Calculated properties

- Sn2TeS6 (P-31m): PET-OMat-S+D3(BJ) (machine-learned potential) volume 23.2 Å³/atom